Simulation summary

When an O atom (bonded to 1 Ga and 3 Zn; 3.49 Å from the defect) at interstitial H (charge -1; as a hydroxyl; nearest metals Zn at 2.5 Å, Zn at 2.5 Å, Zn at 2.8 Å, Zn at 2.9 Å and Ga at 3.0 Å) in gallium zinc oxide (amorphous, 1 Ga per 5 Zn) is calculated with LAK on r2SCAN geometries (remark: such values missed their lab check; a learned potential made the glass; metals trap two of the electrons, and in HSE06 such forms are almost never as stable as charge +1; includes a lasting rearrangement of the glass; the sign means little, as η is near 1), the quadrupole coupling C_Q of ¹⁷O is 1.66 MHz.
We ran transition-state theory on RPBE//r2SCAN+rVV10 on the reaction Si-N-H* + WF6 → Si-N-WF5* + HF (next cycle's ligand exchange; following N-H* + SiCl4 → N-SiCl3* + HCl and then N-SiCl3* + NH3 → N-SiCl2(NH2)* + HCl and then N-SiCl2(NH2)* + NH3 → N-SiCl(NH2)2* + HCl and then N-SiCl(NH2)2* + NH3 → N-Si(NH2)3* + HCl; the grafted Si is bonded to one NH of the surface) on β-Si3N4(0001) with 6.0 NH2 and 6.0 NH per nm² (1.50 nm² cell) (remark: r2SCAN+rVV10 missed its lab check on barriers) and found that its log10 of the rate of crossing the barrier in s⁻¹ (from the gas at 1 Torr, per free site, 100 °C) is -17.3, its log10 of the rate of crossing the barrier in s⁻¹ (from the gas at 1 Torr, per free site, 200 °C) is -13.8, its log10 of the rate of crossing the barrier in s⁻¹ (from the gas at 1 Torr, per free site, 300 °C) is -11.4 and its log10 of the rate of crossing the barrier in s⁻¹ (from the gas at 1 Torr, per free site, 400 °C) is -9.8.
We ran r2SCAN+rVV10//rev-vdW-DF2 on the dissociation of Al(N(CH3)2)F* into Al(N(CH3)2)* and F* on Al/Ru-terminated RuAl(110) (remark: the same calculation in rev-vdW-DF2 missed its lab check; the slab's lower magnetic state isn't used; the top lies below the separated reactants or products) and found that its activation barrier from the adsorbed reactant is 0.96 eV.
When Y_Ge in rutile germanium(IV) oxide (charge 0, spin 1/2, about Cs symmetry, nucleus: Ge with 6 O at 1.83 to 1.96 Å, 1.96 Å from the atom with the most spin) is calculated with PBEsol on HSE06 geometries, the quadrupole coupling eQVzz/h of ⁷³Ge is 12.5 MHz and the net spin on the atom (in its Voronoi cell) is -0.005 electrons.
We ran r2SCAN molecular dynamics on one impact of a neutral 50 eV Ar atom on Ge(100)-(2×1), with one Cl on each dimer atom (incident along the normal, aimed at a point 0.1 Å from the middle of the widest gap between the top atoms, on a line that passes 0.09 Å from Ge 2.6 Å below the top and 1.91 Å from Ge 4.0 Å below the top, slab at 0 K, depths below the host's highest atom, negative above it) (remark: one trajectory, not a mean) and found that its kinetic energy of the projectile (at 26.1 fs) is 48.92 eV, its kinetic energy of the projectile (at 30.3 fs) is 46.41 eV, its kinetic energy of the projectile (at 41.2 fs) is 3.95 eV, its kinetic energy of the projectile (at 88.9 fs) is 4.39 eV, its kinetic energy of the projectile (at 131 fs) is 3.87 eV and its kinetic energy of the projectile (at 174.7 fs) is 4.15 eV.
We ran a mean-field microkinetic model on r2SCAN+rVV10//rev-vdW-DF2 (worse than guessing on published processes) on Rh thermal ALD on Rh(100) (precursor: RhCp(1,3-butadiene), first reactant: O3, second reactant: H2) (doses: 10 Pa for 2 s then 100 Pa for 10 s then 100 Pa for 10 s, with 5 s purges) (remark: this model missed its lab check; the precursor already loosens a ligand as it lands; the model has no sink for the precursor's carbon, so any that stays limits growth; saturation is unsure, as dense layers rebuild the surface) and found that its lowest temperature of the ALD window (scanned from 50 to 400 °C) is 50 °C.
We ran r2SCAN+rVV10 on the band of the symmetric C-H stretch of CH3 bonded to C (2 modes per cell) at the reacting site after the step ZnEt* → Zn* + Et* (earlier: ZnEt2 dissociates at its bond to Et) on bare ruthenium (0001) substrate (1.0 nm² surface cell) (remark: not checked against measurements; the product may have lower forms) and found that its infrared intensity (per cell, field normal to the surface) is 38 km/mol.
When Zn_i in gallium(III) antimonide-I (charge-neutral) is calculated with DFT (r2SCAN), the on-site force constant of Zn (in any direction) is 3.1 eV/Å².
We ran hybrid DFT (HSE06) on the (Mg_Si–B_Si) defect complex in 4H-carborundum (space group P63mc) (4H polytype, charge -2, spin 1/2, on the quasi-cubic site of Si and the quasi-cubic site of Si, about C1 symmetry, nucleus: Si with 4 C at 1.87 to 1.90 Å, 4.36 Å from the atom with the most spin) (remark: the isotropic part lacks core polarization) and found that its principal ²⁹Si hyperfine value (smallest in size) is -9.25 MHz, its principal ²⁹Si hyperfine value (middle in size) is -9.69 MHz and its principal ²⁹Si hyperfine value (largest in size) is -17.1 MHz.
We ran hybrid DFT (HSE06) on an O vacancy holding one H (charge 0; as H on metal; the missing O was bonded to 3 In; nearest metals In at 2.0 Å, In at 2.1 Å, In at 2.1 Å, Ga at 3.5 Å and In at 3.8 Å) in non-crystalline In–Ga–Zn oxide with [In]:[Ga]:[Zn] = 3:1:1 (remark: not checked against measurements; a learned potential made the glass; it may ionize in a larger cell) and found that its energy relative to the mean of the two neighbouring charge states (positive if this form is never stable) is 0.17 eV.
We ran LAK on r2SCAN geometries on InP (F-43m) with Pb on 6.25% of the In sites (1.2×10²¹ cm⁻³) (periodic array of neutral dopants, at the undoped r2SCAN+rVV10 lattice, no spin-orbit coupling) (remark: not checked against measurements; its carriers are neither clearly free nor bound; the conduction band edge is ill-defined) and found that its shift on doping of the lowest level into which the conduction band edge splits (majority spin) is -0.794 eV, its spectral weight of the lowest level into which the conduction band edge splits (majority spin) is 43 %, its shift on doping of the second-lowest level into which the conduction band edge splits (majority spin) is 0.304 eV and its spectral weight of the second-lowest level into which the conduction band edge splits (majority spin) is 55 %.
We ran DFT (LDA) on polar orthorhombic (Pca21) Hf0.5Zr0.5O2 with Gd on 12.5% of the cation sites and compensating vacancies on 3.12% of the O sites ((001) film at 0% biaxial strain, one quasi-random Hf14Zr14Gd4O62 cell, uniform polarization reversal with oxygen crossing the cation planes, through Pbcm) (remark: not checked against measurements) and found that its switching barrier is 164.8 meV per formula unit, its energy of the reversed state relative to the start, with the dopants left in place is 24.8 meV per formula unit and its spontaneous polarization (half the charge switched along c) is 71.2 μC/cm².
When MoOCl4* → MoOCl3* + Cl* on Mo(110) already carrying 14.3 × 10¹⁴ Al adatoms/cm² (supercell area of 1.12 nm²) is calculated with harmonic transition-state theory on RPBE//rev-vdW-DF2 (remark: it may split as it lands; may be too fast, as any rise to the separated fragments isn't counted), the log10 of the forward rate constant in s⁻¹ (200 °C) is 9.6, the log10 of the forward rate constant in s⁻¹ (300 °C) is 10.1 and the log10 of the forward rate constant in s⁻¹ (400 °C) is 10.4.
We ran (RPA+rSE)@PBEsol//r2SCAN+rVV10 on the reaction HBr(g) → HBr(surface, split or whole) on initially clean monoclinic ZrO2(-111) with 10.5 HBr per nm² adsorbed (1.33 nm² supercell) (remark: not checked against measurements; a rebuilt layer, which a real surface needn't reach; rSE may overbind here) and found that its mean reaction energy (from zero up to this coverage) is -0.89 eV.
When O interstitial near the m-HfO2(001)/a-SiO2 interface (5.2 Å into the amorphous SiO2 from interface 2, bonded to 1 O + 2 Si at charge +1, bonded to 2 Si at charge -2, Fermi level at the VBM of monoclinic HfO2, against O2 molecules) is calculated with hybrid DFT (HSE06) (remark: one site in one model; the defect moves or rebonds away from this site; not converged with the cell's size; not checked against measurements), the formation energy (charge -2) is 6.21 eV.
We ran HSE06 on r2SCAN geometries on a Zn atom (bonded to 4 O; 3.78 Å from the defect) at an O vacancy holding one H (charge -1; as H on metal; the missing O was bonded to 2 In and 1 Ga; nearest metals Ga at 1.6 Å, In at 1.6 Å, In at 2.8 Å, Ga at 3.2 Å and Zn at 3.5 Å) in non-crystalline In–Ga–Zn oxide with [In]:[Ga]:[Zn] = 2:1:2 (remark: such values missed their lab check; a learned potential made the glass; it may ionize in a larger cell; metals trap two of the electrons, and in HSE06 such forms are almost never as stable as charge +1) and found that its quadrupole coupling C_Q of ⁶⁷Zn is -20.2 MHz.